{"compound": "IrRh2Co4", "space_group": "C2/m", "system": "(100) surface, 12.7 Å film", "method": "DFT-HSE06", "net magnetic moment μ [μ_B/atom]": 1.51}
{"compound": "FeNbTa₄", "space_group": "C2/m, monoclinic", "method": "DFT-HSE06", "net magnetic moment μ [μ_B/atom]": 0.16}
{"compound": "Ir₅Ni₂Pt₃", "space_group": "Cm, monoclinic", "method": "DFT-r2SCAN", "net magnetic moment μ [μ_B/atom]": 0.17}
{"compound": "Pt3Au2", "system": "(0001) film, about 12 Å thick ({111} on the underlying cubic axes), with Ni for the outermost Pt", "method": "DFT (LDA)", "remark": "doubtful", "net magnetic moment μ [μ_B/atom]": 0.25}
{"compound": "FePt₃", "space_group": "P6₃/mmc, hexagonal", "method": "TASK", "net magnetic moment μ [μ_B/atom]": 1.26, "experiment": "FePt3 (disordered fcc, Fm-3m): saturation moment per atom = 1 μB (disordered by cold working, low temperature)"}
{"compound": "CdCl2-type CoCl2", "space_group": "R-3m", "system": "sheet, 1 layer", "method": "r²SCAN+rVV10", "net magnetic moment μ [μ_B/atom]": 1.00}
{"compound": "Ag₂Al₂Co(100)", "space_group": "I4mm, tetragonal", "system": "film thickness 11.8 Å", "method": "DFT-PBEsol", "net magnetic moment μ [μ_B/atom]": 0.05}
{"compound": "MnPt₂Zr(100)", "space_group": "I4/mmm, tetragonal", "system": "film thickness 6.0 Å", "method": "mBEEF", "net magnetic moment μ [μ_B/atom]": 1.12}
{"compound": "Ni8Te", "space_group": "I4/mmm", "system": "(001) surface, 7.2 Å film", "method": "vdW-DF2", "net magnetic moment μ [μ_B/atom]": 0.36}
{"compound": "CoCuPt₂", "space_group": "P4/mmm, tetragonal", "method": "DFT (LDA)", "net magnetic moment μ [μ_B/atom]": 0.62}
{"compound": "CV₂", "system": "thin (110)-oriented layer, thickness ≈ 7 Å, Cr substituted for the outermost V", "method": "DFT-PBEsol", "net magnetic moment μ [μ_B/atom]": 0.20}
{"compound": "IrNi₃", "space_group": "P4/mmm, tetragonal", "method": "DFT-r2SCAN", "net magnetic moment μ [μ_B/atom]": 0.74}
{"compound": "RbFeS2", "space_group": "C2/c", "system": "(001) surface, 9.5 Å film", "method": "DFT-PBEsol", "net magnetic moment μ [μ_B/atom]": 0.50}
{"compound": "RbGdTe4", "space_group": "P4/nbm", "system": "(100) surface, 10.1 Å film", "method": "DFT-r2SCAN", "net magnetic moment μ [μ_B/atom]": 1.17}
{"compound": "CoMn₂Ni₁₂", "space_group": "C2/m, monoclinic", "method": "DFT-PBEsol", "net magnetic moment μ [μ_B/atom]": 0.85}
{"compound": "EuC2", "space_group": "I4/mmm", "system": "(100) surface, 3.8 Å film", "method": "SCAN+rVV10", "net magnetic moment μ [μ_B/atom]": 2.33}
{"compound": "Np₄O₃S", "space_group": "Pm3̄m, cubic", "method": "DFT-PBEsol", "net magnetic moment μ [μ_B/atom]": 1.67}
{"compound": "Fe2Ir", "space_group": "C2/m", "system": "(100) surface, 16.7 Å film", "method": "BEEF-vdW", "net magnetic moment μ [μ_B/atom]": 2.03}
{"compound": "rock-salt uranium monoantimonide(001)", "system": "film thickness 18.3 Å", "method": "DFT (LDA)", "net magnetic moment μ [μ_B/atom]": 1.27}
{"compound": "CoPd₂(001)", "space_group": "Immm, orthorhombic", "system": "film thickness 8.1 Å", "method": "DFT-r2SCAN", "net magnetic moment μ [μ_B/atom]": 0.98}
{"compound": "CrLiNaSe₄Ti", "space_group": "P2/m, monoclinic", "method": "DFT-PBEsol", "net magnetic moment μ [μ_B/atom]": 0.49}
{"compound": "NiPO4", "space_group": "I41md", "method": "DFT-PBEsol", "net magnetic moment μ [μ_B/atom]": 0.17}
{"compound": "Cu₄Ni₄Pd(001)", "space_group": "I4/mmm, tetragonal", "system": "film thickness 7.1 Å", "method": "optPBE-vdW", "net magnetic moment μ [μ_B/atom]": 0.21}
{"compound": "Co₂Ni₈Zn(100)", "space_group": "C2/m, monoclinic", "system": "film thickness 12.2 Å", "method": "DFT-HSE06", "net magnetic moment μ [μ_B/atom]": 0.95}